First-principles data

PBEsol ΔSCF on r²SCAN+rVV10 geometries gives an N atom (in C10H29N4Ta; bonded to 2 C and Ta) of reacted Ta(NtBu)(NMe2)3 (turned into C10H29N4Ta (with H2 from the slab, on O)) on hydroxylated α-cristobalite SiO₂(101) (single silanols, 4.9 OH/nm²) (θ = 0.61 nm⁻²) (remark: not checked against measurements; other products may be lower) a core-level N 1s binding-energy shift (relative to N bonded to 2 C and Ta in gaseous Ta(NtBu)(NMe2)3) of 0.82 eV.